First-principles data

At the PBEsol level, a substitutional B impurity at the As site in AlAs (charge-neutral, N↑ − N↓ = 2) (remark: its small supercell probably lowers the symmetry; rough, as its electronic state depends on the k-points; sensitive to a small gap between the defect's levels) shows an on-site spring constant k_min of boron in the most compliant direction of 9.4 eV/Å², an intermediate principal value of the onsite force-constant tensor Φ_ii of the boron atom of 9.4 eV/Å² and an on-site force constant of B along the stiffest direction of 12.9 eV/Å².